With PBEsol+D3(BJ), we obtain for GaAlAs2 (gallium aluminum arsenide) (No. 156) (under biaxial strain of +1% in the (0001) plane) a volume of 23 Å^3/atom.

With r²SCAN, we obtain for YZn2SbO6 (No. 146) a volume of 12 Å^3/atom.

With PBEsol, we obtain for SrGeAs2O8 (No. 12) a volume of 13 Å^3/atom.

With PBEsol, we obtain for wurtzite-derived Mg2SbN3 ([001] axis strained uniaxially by -0.8%) a volume of 14 Å^3/atom.

Calculations on SnS2 (tin disulfide) (No. 227) with PET-OMAD-S (machine-learned potential) yield a volume of 23 Å^3/atom.

With r²SCAN, we obtain for Sn6Si3Ge (No. 160) (at 1.5 GPa) a volume of 28 Å^3/atom.

With r²SCAN+D3(BJ)-ATM, we obtain for K2Na2MgZn3P4 (No. 42) a volume of 21 Å^3/atom.

Calculations on Au2Al2SSe3 (No. 5) with rVV10+U yield a volume of 24 Å^3/atom.

Calculations on GaAl3Sb3As (No. 25) with PET-MAD-S 1.6 (machine-learned potential) yield a volume of 28 Å^3/atom.

Calculations on PbGe2 (lead germanide) (No. 164) with AM05 yield a volume of 29 Å^3/atom.

With r²SCAN, we obtain for CuAlF6 (R-3) a volume of 11 Å^3/atom.

With PET-MAD-S 1.6 (machine-learned potential), we obtain for Cd4ZnSeTe4 (No. 119) a volume of 33 Å^3/atom.